Crystal & System & Functional & Remark & Result \\
\hline
amorphous TiO$_2$ with 4.1 OH/nm² & reaction O-H* + Hf(NMe2)4 → O-Hf(NMe2)3* + HNMe2 (Hf(NMe2)4 = tetrakis(dimethylamido)hafnium) at a full inhibitor layer of acetylacetone (enol) (bound by Hacac + OH* → C5H7O2* + H2O; 2.0 per nm²), lateral cell area: 1.46 nm² & r²SCAN+rVV10 & not checked against measurements; one patch of a glass that a learned potential made & TS energy relative to separated reactants -0.57 eV; activation energy from the adsorbed state 0.65 eV; E$_{TS}$(inhibited) − E$_{TS}$(uninhibited), each at its best site 1.61 eV; reaction energy to the adsorbed products, relative to the separated reactants -2.05 eV; overall reaction energy, separated reactants to separated products -1.43 eV \\
methylated amorphous SiO2 (a model of SiOCH), with 2.8 Si-CH3 and 1.4 OH per nm² & reaction O-H* + Ru(EtCp)2 → O-Ru(EtCp)* + EtCpH (Ru(EtCp)2 = bis(ethylcyclopentadienyl)ruthenium) at a full inhibitor layer of acetic acid (bound by AcOH + OH* → C2H3O2* + H2O; 0.7 per nm²), 1.45 nm² cell & r²SCAN+rVV10 & not checked against measurements; one patch of a glass that a learned potential made; the slab may have a lower form & TS energy relative to separated reactants 1.72 eV; activation energy from the adsorbed state 2.41 eV; E$_{TS}$(inhibited) − E$_{TS}$(uninhibited), each at its best site 0.54 eV; reaction energy to the adsorbed products, relative to the separated reactants 0.95 eV; overall reaction energy, separated reactants to separated products 2.50 eV \\
vicinal 4H-SiC(0001) surface with bilayer steps and H termination & reaction SiH2(g) + H* → SiH3* (insertion in a surface bond) at a surface C atom at a step's edge, 2.62 nm² slab cell & ωB97M-V//r²SCAN+rVV10 with a CCSD(T) cluster correction & not checked against measurements; a barrierless path may exist; a structure isn't fully relaxed & transition state energy with respect to the isolated reactants 0.60 eV \\
amorphous HfO2 with 6.7 OH per nm² & reaction HfI4 → HfI4* (between the inhibitors) at a full inhibitor layer of (dimethylamino)trimethylsilane (bound by SiMe3(NMe2) + H* → SiC3H9* + C2H7N; 2.5 per nm²), less one molecule per cell,, 1.19 nm² cell & ωB97M-V//r²SCAN+rVV10 & not checked against measurements; a higher saddle may lie on the way; a lower path may exist; one patch of a glass that a learned potential made; the top may be a constrained point on the way into the layer & TS energy relative to separated reactants -0.73 eV; activation energy from the adsorbed state 1.12 eV \\
amorphous Si2N2O with 1.7 NH2, 3.4 OH and 3.4 NH per nm² & reaction O-H* + Ru(tmm)(CO)3 → O-Ru(CO)3(tmm·H)* (Ru(tmm)(CO)3 = tricarbonyl(trimethylenemethane)ruthenium) at a full inhibitor layer of (dimethylamino)trimethylsilane (bound by SiMe3(NMe2) + H* → SiC3H9* + C2H7N; 2.5 per nm²), less one molecule per cell,, 1.18 nm² cell & optB88-vdW//r²SCAN+rVV10 & not checked against measurements; its edge-sharing tetrahedra may be unusually reactive; one patch of a glass that a learned potential made; the slab has a lower form & TS energy relative to separated reactants 1.46 eV; activation energy from the adsorbed state 2.25 eV; E$_{TS}$(inhibited) − E$_{TS}$(uninhibited), each at its best site 1.35 eV; reaction energy to the adsorbed products, relative to the separated reactants 0.37 eV \\
amorphous Al2O3 with 7.2 OH per nm² & reaction GeH4 → GeH3* + H* (with the H going to the surface's O), 1.11 nm² cell & ωB97M-V//r²SCAN+rVV10 & r2SCAN+rVV10 missed its lab check on barriers; one patch of a glass that a learned potential made; the slab has a lower form & TS energy relative to separated reactants 1.33 eV \\
bare Cu(111) slab & reaction HfCp(NMe2)3 → C11H22HfN3* + H* (by C-H scission; HfCp(NMe2)3 = (cyclopentadienyl)tris(dimethylamido)hafnium) at a full inhibitor layer of pivalic acid (bound by tBuCOOH → C5H9O2* + ½ H2; 3.4 per nm²), less one molecule per cell,, lateral cell area: 1.48 nm² & rev-vdW-DF2//r²SCAN+rVV10 & not checked against measurements; an unconfirmed saddle; the inhibitors move aside, over an unknown barrier & TS energy relative to separated reactants 0.73 eV; activation energy from the adsorbed state 1.66 eV; E$_{TS}$(inhibited) − E$_{TS}$(uninhibited), each at its best site 1.08 eV \\
bare Ru(0001) & reaction Ru(dmbd)(CO)3 → Ru(dmbd)(CO)2* + CO* (Ru(dmbd)(CO)3 = tricarbonyl(2,3-dimethylbutadiene)ruthenium) at a full inhibitor layer of butylphosphonic acid (bound by BuPO3H2 → PC4H10O3* + ½ H2; 5.7 per nm²), 1.57 nm² cell & r²SCAN+rVV10 & not checked against measurements; a surface atom is drawn up, over an unknown barrier; includes a rearrangement of the surface; other bonds change too; the reference layer relaxed to a lower form; the top may be a constrained point on the way into the layer & TS energy relative to separated reactants 5.79 eV \\